{"formula": "amorphous InGaZnO4 of low density (4.75 g/cm³)", "case": "Ga atom (bonded to 4 O at 1.83 to 1.90 Å), defect-free, quenched sample 4", "xc": "LAK on r2SCAN geometries", "remark": "such values missed their lab check; a learned potential made the glass", "NQCC C_Q for Ga-71 [MHz]": 19.2}